{"compound": "ZnInGaO4", "space_group": "R3m", "system": "F on O's site, ordered model, (1 Ga + 3 Zn)-coordinated O site, charge +1", "method": "r2SCAN meta-GGA", "F off-centering distance d_off [angstrom]": 0.22}
{"compound": "polar orthorhombic (Pca21) HfO2 with La on 3.12% of the cation sites and F on 1.56% of the anion sites", "system": "stress-free, one quasi-random Hf31LaO63F cell, single domain, axis 1 the long one and 3 along the polarization as counted from fluorite", "method": "r2SCAN meta-GGA", "remark": "not checked against measurements", "d33 [pm/V]": -1.8, "d31 [pm/V]": -3.8, "d32 [pm/V]": -1.5, "d15 [pm/V]": -3.1, "d24 [pm/V]": 6.6, "substrate-clamped piezoelectric response d33,f along c [pm/V]": -3.36}
{"compound": "ClF₃ on the chlorinated rutile TiO₂(110) surface carrying 2.6 terminal and 2.6 bridging Cl atoms per nm²", "system": "coverage 0.87 per nm², reacted: split into F2Cl (on Cl) and F (on Ti), 1 Cl-F bond opened", "method": "RPBE-D3//r2SCAN+rVV10", "remark": "not checked against measurements; depends on the slab's thickness; other products may be lower", "reactive adsorption energy relative to the gas-phase molecule (negative = exothermic) [eV]": -1.15}
{"compound": "gas-phase dissociative ionization e⁻ + GeH(NMe2) → Ge(NMe2)⁺ + H + 2 e⁻", "method": "CCSD(T)//ωB97X-D3(BJ)", "remark": "not checked against measurements", "reaction threshold energy from thermochemistry at 0 K [eV]": 9.41}
{"compound": "reaction Co(EtCp)2(g) + 2/3 Si3H8(g) → CoSi2(s) + 2 cyclo[C(CHCH3)CHCHCHCH](g) + 11/3 H2(g)", "method": "r2SCAN+rVV10//rev-vdW-DF2", "remark": "this method missed its lab check, putting depositions too far uphill", "reaction energy without zero-point or thermal corrections [eV]": 0.63, "Gibbs reaction energy at 200 °C, all gases at 1 bar each [eV]": -2.09, "Gibbs reaction energy at 300 °C, all gases at 1 bar each [eV]": -2.57, "Gibbs reaction energy at 400 °C, all gases at 1 bar each [eV]": -3.06}
{"compound": "C40 vanadium disilicide", "space_group": "P6₂22", "system": "J ∥ [0001] on (112̄0), single crystal, Fuchs-Sondheimer-type diffuse surfaces with p = 0", "method": "r2SCAN + a Boltzmann size-effect model", "remark": "not checked against measurements; its bulk resistivity comes from a calculation that missed its lab check", "resistivity of a 5 nm wide square wire at 295 K [uOhm cm]": 50.9, "resistivity of a 10 nm wide square wire at 295 K [uOhm cm]": 41.5, "resistivity of a 20 nm wide square wire at 295 K [uOhm cm]": 37.3}
{"compound": "pristine Co(0001)", "system": "bis(cyclopentadienyl)cobalt adsorbed on a full inhibitor layer of aniline (bound by aniline → C6H6N* + ½ H2; 2.0 per nm²), less one molecule per cell,, supercell area of 1.47 nm²", "method": "optB88-vdW//r2SCAN+rVV10", "remark": "not checked against measurements", "molecular ΔE_ads (negative for binding) [eV]": -1.18}
{"compound": "clean Si(001)-2×1 with rebonded SB steps", "system": "reaction NH3(g) → NH2* + H* (dissociative adsorption) at two neighbouring rebonded atoms at a step's foot (bare Si and bare Si), 4.73 nm² cell", "method": "transition-state theory on rev-vdW-DF2//r2SCAN+rVV10", "remark": "r2SCAN+rVV10 missed its lab check on barriers; its electronic state is in doubt; other bonds change too; the steps were kept buckled, though a level form with spins is lower in some methods", "log10(k/s⁻¹) from the adsorbed state at 400 °C": 8.4, "log10(k/s⁻¹) from the adsorbed state at 600 °C": 9.3, "log10(k/s⁻¹) from the adsorbed state at 800 °C": 9.9, "log10(k/s⁻¹) from the adsorbed state at 1000 °C": 10.3}
{"compound": "Co-substituted Pbca ZrO₂ (antipolar orthorhombic), Co/(all cations) = 6.25%, compensating O vacancy site fraction = 3.12%", "system": "zero external stress, random alloy modelled by one Zr₃₀Co₂O₆₂ SQS", "method": "HSE06 on r2SCAN+rVV10 geometries", "remark": "not checked against measurements", "energy relative to the polar orthorhombic Pca2_1 phase [meV per formula unit]": -3.8}
{"compound": "Al(OH)F(H₂O)-OAl(OH)₂(H₂O)(aq)", "system": "before any attack on the bond shown by the dash, its lowest tautomer has a proton moved", "method": "ωB97M-V/SMD//B3LYP-D4", "Wiberg bond index of the Al–O bond to the leaving group": 0.42, "IAO charge on the central Al atom [e]": 1.63, "charge of the departing O atom in the intrinsic atomic orbital basis [e]": -0.90, "highest occupied MO energy [eV]": -11.064, "energy of the lowest unoccupied molecular orbital (which may be diffuse) [eV]": 0.418}
{"compound": "Ag (silver)", "space_group": "Fm3̄m", "system": "H interstitial (Hᵢ), ground-state configuration, H adjacent to 6 Ag", "method": "r2SCAN meta-GGA", "q_Bader(H) [e]": -0.20, "volume of the H atom's Bader basin [Å³]": 3.7}
{"compound": "Cl occupying the oxygen site in amorphous 3:1:1 In-Ga-Zn oxide", "system": "at an O site with original Zn–O bonds of 2.00 and 2.06 Å and In–O bonds of 2.12 and 2.21 Å, E_F at the CBM, referenced to ½Cl₂ and ½O₂", "method": "HSE06 hybrid DFT", "remark": "a learned potential made the glass; not checked against measurements; one site in one model", "formation energy in charge state +1 [eV]": 1.47}
{"compound": "α-alumina", "space_group": "R3̄c", "system": "Pd interstitial (Pdᵢ)", "method": "HSE06 hybrid DFT", "remark": "the guest may have taken a host atom's site", "d_NN(Pd–O) at q = +4 [angstrom]": 1.93, "d_NN(Pd–O) at q = +3 [angstrom]": 1.95}
{"compound": "Cu + Ge system (two neutral atoms in free space)", "system": "different orbitals for different spins, lowest state found", "method": "scalar-relativistic r2SCAN", "expectation value of S² at a separation of 0.6 Å": 0.75, "expectation value of S² at a separation of 0.7 Å": 0.76, "expectation value of S² at a separation of 0.8 Å": 0.76, "expectation value of S² at a separation of 0.9 Å": 0.99, "expectation value of S² at a separation of 1 Å": 3.76, "expectation value of S² at a separation of 1.1 Å": 3.76}
{"compound": "reaction Rh(MeCp)(chd)* → Rh(cyclo[C(CH2)CHCHCHCH])(chd)* + H* on Rh(111)", "system": "chd: 1,3-cyclohexadiene", "method": "rev-vdW-DF2", "remark": "this method missed its lab check", "activation energy from the adsorbed reactant [eV]": 0.35, "TS energy vs. gas-phase reactant [eV]": -1.00}
{"compound": "bare Pt(111)", "system": "one impact of a neutral 6.8 eV Xe atom, incident at 30° from the normal, on a line that passes 0.85 Å from Pt at the top and 1.93 Å from Pt at the top, slab at 0 K, at the moment of the greatest force on the projectile", "method": "r2SCAN molecular dynamics", "remark": "one trajectory, not a mean", "force on the bombarding species [eV/Å]": 11.7, "distance r from the incident particle to the nearest Pt atom [angstrom]": 2.17, "projectile depth d below the host's uppermost atom (d < 0 above it) [angstrom]": -1.64, "projectile kinetic energy E_k [eV]": 1.45}
{"compound": "ZrO₂ in the tetragonal P42/nmc phase with 3.12% barium and 6.25% niobium substitution on the cation sublattice", "system": "zero external stress, random alloy modelled by one Zr₂₉Nb₂BaO₆₄ SQS", "method": "r2SCAN+rVV10", "remark": "this method missed its lab check; the tetragonal cell is distorted, and is tetragonal only on average; the cell is held, and may deform if free", "mean static dielectric constant at fixed strain": 45.7, "lowest principal static κ at fixed strain": 20.8, "intermediate principal component of the static permittivity tensor (clamped)": 54.7, "highest principal static relative permittivity at constant strain": 61.6}
{"compound": "substitutional B on the N site (B_N) in freestanding monolayer h-BN", "method": "rev-vdW-DF2", "remark": "the conduction band edge is a weakly bound state; such values missed their lab check", "(+/0) CTL below the CBM [eV]": 4.92, "(0/-) CTL below the CBM [eV]": 1.39}
{"compound": "aqueous Hf–N bond cleavage by HF and H₃O⁺ in the Hf(OH)₃-NHHf(OH)₃ cluster model of an oxidized hafnium nitride surface", "system": "route starting with metal binding of the new group, in 1 M pre-associated etchant with 3 extra explicit solvent waters", "method": "PBE0-D3(BJ)/SMD//B3LYP-D4", "remark": "this method missed its lab check; rough, as its top isn't a saddle; the metal has fewer neighbors than in many solids, so may react far more easily than its film; the metal may hold too few waters; ωB97M-V's barriers on metals are below measured ones; forms with a further bridge, which can be much lower, were left out", "largest free energy barrier at 25 °C measured from the reactants or any preceding minimum [kJ mol⁻¹]": 60.7, "log10 of the pseudo-first-order Eyring rate constant per bond in s⁻¹ at 25 °C and 1 mol/L preassociated etchant": 2.2}
{"compound": "GaN", "space_group": "P63mc", "system": "I1 stacking fault on (0001), with 10×10²⁰ free electrons per cm³", "method": "PBEsol on r2SCAN geometries", "remark": "not checked against measurements", "fault energy per unit area [mJ/m²]": 12.8}
{"compound": "SrAuSi₃", "space_group": "I4mm", "system": "DFT-r2SCAN optimised crystal structure", "method": "DFT (PBEsol)", "a-axis ρ₀λ figure of merit in the constant-mean-free-path approximation [×10⁻¹⁶ Ω m²]": 13.2, "resistivity–mean free path product for transport along c, constant-λ approximation [×10⁻¹⁶ Ω m²]": 47.9, "ρλ product (constant mean free path, from the direction-averaged conductivity) [×10⁻¹⁶ Ω m²]": 17.4}
{"compound": "Al_Si substitution in the TaN(001)/amorphous SiO₂/TaN(001) sandwich containing 4.0 extra O per nm²", "system": "site in the amorphous SiO₂ film with 4 O bonds, 9.5 Å from the electrode's outermost plane at interface 1, 8.0×10¹³ cm⁻²", "method": "HSE06 hybrid DFT", "remark": "one site in one model; includes another atom's leaving its site; includes a wider rearrangement of the stack; a lone defect's would differ; a hybrid's energy for a metal is a doubtful reference; not checked against measurements", "formation energy at the electrode's Fermi level (against fcc Al and Si) [eV]": 0.11}
{"compound": "polar orthorhombic (Pca21) ZrO2 with Ga on 3.12% of the cation sites and F on 1.56% of the anion sites", "system": "stress-free, one quasi-random Zr31GaO63F cell, uniform polarization reversal with the polar and spacer layers swapping roles", "method": "r2SCAN meta-GGA", "remark": "the same calculation in r2SCAN+rVV10 missed its lab check; another path to the same state is lower; real films switch at far lower fields", "E_c (intrinsic, max. path slope, forward) [MV/cm]": 13.0, "intrinsic coercive field from max. dE/dP along the path, backward switching [MV/cm]": 10.3}
{"compound": "H at the Σ5 (001) twist GB in bcc Mo", "system": "0.99 nm² per solute atom", "method": "DFT (PBEsol)", "remark": "only its sign in r2SCAN was checked against measurements", "Rice-Wang change in cleavage work per impurity atom (negative when embrittling), impurity left in place on cleavage [eV]": -0.33}
{"compound": "amorphous-phase Al₂SiO₅", "system": "reaction Si-O + H2O → Si-OH + H-O of one molecule with one Si-O bond, at one 1.61 Å bond picked for a low product, with the attacked Si bonded to 4 O, and the leaving O to 1 Si and 1 Al at an angle of 113° to the bond, with the molecule beside it, before it reacts", "method": "r2SCAN+rVV10", "remark": "a learned potential made the glass; other bonds change too", "distance between the attacked Si and the leaving O [angstrom]": 1.63, "distance between the attacked Si and the O of the molecule [angstrom]": 3.68, "distance between the O of the molecule and the transferred H [angstrom]": 1.01, "d(O_leaving–H_transferred) [angstrom]": 1.62}
{"compound": "amorphous MoO3 with 4.1 OH per nm² (a model of molybdenum's native oxide)", "system": "reaction O-H* + RuO4 → O* and (RuO4·H)*, 1.46 nm² cell", "method": "r2SCAN+rVV10", "remark": "not checked against measurements; one patch of a glass that a learned potential made", "reaction energy with the products still adsorbed, referenced to the separated reactants [eV]": 0.45}
{"compound": "amorphous SiO2 with 1.4 free OH per nm²", "system": "etch step (*O)3Si(OH) + HF(g) → (*O)3SiF + H2O(g) (HF replacing OH), at the Si that starts bonded to O at 1.62, O at 1.63, O at 1.65 and O at 1.66 Å, whose 1.62 Å bond breaks, 1.45 nm² cell", "method": "r2SCAN+rVV10", "remark": "one patch of a glass that a learned potential made; one site of one small amorphous model; the surface is metastable, as it has a lower form", "top of the slab's occupied states relative to vacuum at the end of the step, with any evolved gas removed [eV]": -8.04, "E_LUMO of the reacted slab (E_vac = 0, any gas product removed) [eV]": -2.27, "change in perpendicular dipole moment per cell from the starting surface to the end of the step (positive towards the vacuum, any evolved gas removed) [e Å]": -0.06}
{"compound": "4H-SiC", "space_group": "P63mc", "system": "Mg on C's site, 4H polytype, quasi-cubic (k) C site, charge +2, 2 unpaired electrons, Mg relaxed off the site", "method": "HSE06 (partly with r2SCAN force constants) + T-matrix", "remark": "not checked against measurements; the defect's scattering is probably a little low; a weak resonance can come from the cell's size; leaves out scattering by the defect's spin or reorientation; from a small supercell, whose images affect the defect strongly", "resonant frequency of phonon–defect scattering [THz]": 3.4}
{"compound": "α-titanium", "space_group": "P6₃/mmc", "system": "Ti-vacancy-assisted migration of Ti-site In, path: the lowest for long-range travel within one plane", "method": "r2SCAN meta-GGA", "barrier height for migration [eV]": 0.56}
{"compound": "H-terminated Si₀.₅Ge₀.₅(100)-(2×1) (one H per dimer atom)", "system": "reaction Mo(CO)6 → Mo(CO)5* + CO, supercell area of 1.22 nm²", "method": "HSE06-D3(BJ)//r2SCAN+rVV10", "remark": "r2SCAN+rVV10 missed its lab check on barriers; one random arrangement of the alloy", "energy barrier with respect to the adsorbed state [eV]": 1.34, "energy of the transition state with respect to the separated reactants [eV]": 0.77}
{"compound": "gas-phase reaction HfF4(PH3) → HfF4 + PH3", "method": "a collision-limit estimate on CCSD(T)//PBE0-D3(BJ)", "remark": "not checked against measurements", "log10 of an upper bound on the high-pressure rate constant in s⁻¹ at 200 °C": 12.1, "log10 of an upper bound on the high-pressure rate constant in s⁻¹ at 300 °C": 12.9}
{"compound": "normal Si-Si bond with added fluorine near the Si(001)/SiO₂ interface in model 3", "system": "depth in Si = 1.6 Å, relative to interface 1", "method": "HISS", "remark": "one site in one model; the passivant doesn't stay bonded at the defect; the defect moves or rebonds away from this site; not checked against measurements", "detachment energy of fluorine as a free atom, with the charge state staying at +1 [eV]": 5.63, "detachment energy of fluorine as a free atom, with the charge state staying at 0 [eV]": 4.47, "binding energy E_b with respect to a free F atom (E_F at the Si VBM, E_b > 0 if bound) [eV]": 4.75, "binding energy referenced to a single F atom in vacuum (Fermi level midway between the Si VBM and CBM, positive for exothermic binding) [eV]": 4.47, "dissociation energy to release a free F atom with the Fermi level at the CBM of Si (positive if bound) [eV]": 4.47}